Mg2CdZnO4 (P4/mmm), Cu substituting for Mg, 1 in 8 | PBE | lattice constant a 4.448 Å | c-axis lattice parameter 4.474 Å | ⟨d⟩ from the doped site to its 6 NNs 2.296 Å | relative change in volume per atom 0.089 %
Nb$_2$CAs MAX phase | r²SCAN | lattice constant a 3.344 Å | c-axis lattice parameter 11.87 Å [lab value: a = 3.31, c = 11.9 Å (MAX phase)]
ordered Ta$_{0.5}$Nb$_{0.5}$VO$_5$ (P4), oxygen-site nitrogen (site 4 of 4), sublattice concentration 1/20 | PBEsol | lattice constant a 6.793 Å | c-axis lattice parameter 4.035 Å | ⟨d$_{NN}$⟩ at the dopant site 1.873 Å | relative change in volume per atom 0.830 %
CdTe, (10$\bar{1}$0) surface slab, approximately 12 Å thick | PBEsol | lattice constant a 4.592 Å | lattice constant b 7.530 Å | average nearest-neighbor distance ⟨d$_{NN}$⟩ 2.769 Å | vertical distance between the top and bottom atoms 9.799 Å
NiMoP$_2$ (P6$_3$/mmc) | PBEsol | lattice constant a 3.313 Å | c-axis lattice parameter 11.05 Å
ordered Ta$_{0.5}$Nb$_{0.5}$Co$_3$ (P$\bar{6}$m2) | PBEsol | lattice constant a 5.098 Å | c-axis lattice parameter 4.093 Å
Cu$_2$CdGeTe$_4$ (C2), +0.75% biaxial strain in the (110) plane | PBE | lattice constant a 8.692 Å | lattice constant b 12.50 Å | c-axis lattice parameter 6.186 Å
WMo2S3Se3 (Cm) | PBE+D3(BJ) | lattice constant a 12.57 Å | lattice constant b 3.218 Å | c-axis lattice parameter 9.713 Å | crystal density 7.035 g/cc | average nearest-neighbor distance ⟨d$_{NN}$⟩ 2.442 Å | conventional unit cell angle β 121.6 deg
Ga15HgAs16 (I-43m) | PBE | lattice constant a 11.58 Å
Zr3Ge3N8 (R-3m), O substituting for N (next to 3 Ge and 1 Zr), 1 in 16 | PBEsol | lattice constant a 6.094 Å | c-axis lattice parameter 15.50 Å | ⟨d⟩ from the doped site to its 4 NNs 2.149 Å | relative change in volume per atom 0.536 %
TiSnS$_4$ (C2/m) | PBE+D3(BJ) | lattice constant a 12.66 Å | lattice constant b 3.523 Å | c-axis lattice parameter 6.242 Å | crystal density 3.999 g/cc | average nearest-neighbor distance ⟨d$_{NN}$⟩ 2.468 Å | conventional unit cell angle β 118.4 deg
TiSnS$_3$Se (P3m1), titanium-site vanadium, sublattice concentration 1/4 | PBE+D3(BJ) | lattice constant a 3.540 Å | c-axis lattice parameter 11.68 Å | ⟨d⟩ from the doped site to its 6 NNs 2.476 Å | relative change in volume per atom -0.880 %